According to PBE0-D3(BJ), the gas-phase reaction GeCl3Br → GeCl2Br + Cl has a Ge-Cl distance to the leaving ligand in the reactant of 2.117 Å, a total Wiberg-Mayer bond order to the leaving ligand of 0.89, a relaxed force constant of the bond that breaks of 271 N/m, a Bader charge on the leaving ligand in the reactant of -0.50 e and an electronic dissociation energy to unrelaxed fragments of 366 kJ/mol.
At the HSE06 on r²SCAN geometries level, an O atom (bonded to 1 In and 2 Ga; 3.95 Å from the defect) at interstitial H (charge -1; as H on metal; nearest metals In at 1.8 Å, In at 2.1 Å, Zn at 2.6 Å, Ga at 3.1 Å and In at 3.2 Å) in amorphous In-Ga-Zn-O (In:Ga:Zn = 3:1:2) (remark: such values missed their lab check; a learned potential made the glass; usually not the lowest form at this charge) shows a quadrupole coupling C_Q of ¹⁷O of 5.18 MHz.
At the DD-r²SCAN + one-dimensional multiphonon theory with HSE06 coupling level, the C_i defect in monoclinic HfO2 (spin-polarized, total moment 1 μB at charge state +3 and 0 μB at charge state +2, not the lowest-energy structure but a metastable one at charge state +3) (remark: one charge is never the lowest (negative U); the host also self-traps holes; the repulsion is overstated; such values missed their lab check badly, and real capture can be far faster) shows a direct multiphonon capture cross-section at 300 K (hole capture at charge +2) of 1.1e-19 cm².
At the r2SCAN level, an In dangling bond (backed by two P and one O) near the interface of HfO2 on In-terminated InP(001) (0.9 Å into the InP from interface 2, the lower cation-terminated (001) face of InP against HfO2, total charge +1, reaction: In-H + H in a bond of the channel → bare In + H2) (remark: one path at one site in one model; the bonds that change differ from those named; not checked against measurements) shows an energy of the transition state relative to the neutral dangling bond alone, H2 in the gas and a hole at the valence edge of InP of 0.02 eV.